Simulation summary

SevenNet-0+D3(BJ) (machine-learned potential) predicts that Sr4ZrSn3O12 [P4/m] has a volume of 14 Å³/atom.

HSE03 predicts that zinc-blende Si$_{0.5}$Ge$_{0.5}$ has a calculated band gap of 1.0 eV. Experiment gives Si0.5Ge0.5 (alloy, amorphous) an optical gap of 1.43 eV (film, hydrogenated a-Si,Ge:H, about 50 at.% Ge, magnetron sputtered, Tauc plot).